tetragonal TaCo$_2$Al$_5$(100) [#139], 5.8 Å film | r2SCAN+rVV10 (remark: doubtful) | spin polarisation near the Fermi level: -13.04 %
tetragonal VNi$_2$Al(110) [#123], 3.7 Å film | HSE06 | spin polarisation near the Fermi level: -5.11 % | largest single-site spin moment (m$_{max}$): 1.820 μ_B
layered perovskite Sr2RuO4 [I4/mmm], Rh substituting for Ru, 1 in 5 | r2SCAN | spin polarisation near the Fermi level: -62.70 %
RhCoCu₂Al₆ [No. 156], neutral Co on the Al site (Co_Al) (next to 6 Al, 4 Cu and 1 Rh), periodic cell with 30 atoms | HSE06 | spin polarisation near the Fermi level: -22.16 % | net spin magnetisation per cell: 4.757 μ_B | largest single-site spin moment (m$_{max}$): 2.023 μ_B
D019 Ti$_3$In, Mn substituting for In, 1 in 6 | PBEsol | spin polarisation near the Fermi level: 5.20 % | net spin magnetisation per cell: 3.191 μ_B | largest single-site spin moment (m$_{max}$): 2.868 μ_B
hexagonal Nb$_3$MnSe$_6$ [#182] | PBEsol (remark: doubtful: the average over energy may be far from the value at the Fermi level itself, and can even change the other way) | spin polarisation near the Fermi level: 50.13 %
tetragonal Mg$_2$Sc$_2$Co(110) [#139], 8.8 Å film | r2SCAN | spin polarisation near the Fermi level: 20.25 % | largest single-site spin moment (m$_{max}$): 1.379 μ_B
orthorhombic W$_2$MoVSe$_8$ [#25], neutral Se vacancy defect (site 4 of 4), 24-atom cell | r2SCAN | spin polarisation near the Fermi level: 17.14 % | net spin magnetisation per cell: 1.972 μ_B | largest single-site spin moment (m$_{max}$): 1.150 μ_B